Relaxed structures from a DFT study of Zn2SnO4 (P4122) with F on 3.12% of the O sites (1.5×10²¹ cm⁻³); periodic array of neutral dopants, site beside 3 Zn and 1 Sn, at the undoped r2SCAN lattice

They can include metastable forms, forms that only their symmetry keeps from distorting, and reference structures, such as a clean host or a free molecule. Many lattices were held, and may come from another functional.

A doped cell (1 F, 31 O, 8 Sn and 16 Zn atoms), relaxed in r2SCAN on the undoped crystal's lattice:
56
Lattice="6.133 6.133 0 -6.133 6.133 0 0 6.133 8.6148" pbc="T T T"
Zn 0.012 1.398 -0.001
O -1.611 2.91 0.077
O -1.613 6.144 0.057
O 4.627 6.135 0.061
O -1.539 9.032 0.075
Zn 1.557 4.569 1.09
Zn 1.563 10.929 1.236
O -0.06 1.562 2.085
O -2.921 7.702 2.062
O -0.042 7.698 2.059
O 3.192 7.712 2.051
Sn -1.422 9.196 2.148
Sn -1.435 3.068 2.154
O -0.07 4.579 2.194
Zn -1.394 6.141 2.17
O -2.911 10.701 2.219
O -0.057 10.705 2.241
Zn -1.368 12.269 2.179
O -2.923 4.569 2.261
Zn -4.57 7.679 3.207
Zn 1.552 7.7 3.227
O -1.577 9.341 4.222
O 4.568 9.341 4.23
Zn 0.001 4.779 4.28
O -1.563 6.089 4.264
O -4.557 9.341 4.326
Sn 3.077 10.837 4.336
Sn -3.06 10.851 4.29
Zn -0.001 10.883 4.33
O -1.555 12.22 4.262
O 1.565 6.083 4.358
O 1.579 9.343 4.393
O 1.568 12.216 4.373
Zn -1.55 7.706 5.382
Zn -1.565 13.831 5.39
O -6.063 10.683 6.396
O -3.23 10.665 6.369
O 0.05 10.703 6.417
O 2.925 10.7 6.403
Sn 1.422 15.316 6.358
Zn 1.372 6.13 6.453
O 0.05 7.696 6.526
O 2.924 7.708 6.539
Sn 1.425 9.198 6.462
Zn 1.373 12.253 6.461
O 0.062 13.836 6.567
O 2.907 13.868 6.579
Zn -1.584 10.68 7.522
Zn 4.596 10.666 7.528
O 1.579 9.07 8.536
O -4.57 12.338 8.547
O 1.559 12.351 8.568
Zn -0.065 13.529 8.61
Sn 3.138 13.605 8.612
Sn -3.064 13.709 8.604
F 1.604 15.314 8.573

A doped cell (1 F, 31 O, 8 Sn and 16 Zn atoms), relaxed in r2SCAN on the undoped crystal's lattice:
56
Lattice="6.133 6.133 0 -6.133 6.133 0 0 6.133 8.6148" pbc="T T T"
Zn 0.012 1.371 0.008
O -1.521 6.217 0.05
Sn -3.054 7.557 0.003
Sn 3.079 7.556 0.013
O -1.59 2.935 0.065
O 4.574 6.182 0.052
O -1.535 9.031 0.083
Zn 0.04 7.5 0.156
Zn 1.551 4.563 1.077
Zn 1.544 10.712 1.082
O -0.055 1.569 2.091
Sn -1.425 3.079 2.134
O -2.927 7.703 2.079
O 3.205 7.714 2.077
Zn -1.365 12.265 2.143
O -2.933 4.566 2.225
O -0.057 4.583 2.212
Zn -1.406 6.134 2.18
O -0.067 7.694 2.168
Sn -1.438 9.204 2.167
O -2.934 10.691 2.224
O -0.056 10.7 2.222
Zn -4.581 7.687 3.234
Zn 1.564 7.692 3.252
O -1.581 9.347 4.239
O 4.556 9.346 4.211
O -1.563 12.206 4.233
Zn -0.001 4.749 4.309
O -1.566 6.066 4.269
Sn -3.071 10.835 4.292
Sn 3.057 10.837 4.299
Zn 0.001 10.893 4.319
O 1.564 6.076 4.382
O -4.564 9.33 4.413
O 1.578 9.338 4.399
O 1.559 12.223 4.401
Zn -1.777 13.831 5.234
Zn -1.563 7.69 5.374
O -6.071 10.669 6.412
O -3.166 10.721 6.38
O 0.083 10.744 6.413
O 2.951 10.664 6.382
F -0.015 13.858 6.411
Zn 1.356 6.143 6.462
O 0.035 7.701 6.525
O 2.911 7.706 6.543
Sn 1.413 9.198 6.47
Sn -4.627 9.261 6.48
Zn 1.505 12.201 6.487
O 2.879 13.826 6.542
Zn -1.525 10.733 7.546
Zn 4.586 10.686 7.555
O 1.582 9.054 8.537
O -4.558 12.311 8.548
O 1.552 12.33 8.54
O 1.525 15.153 8.526
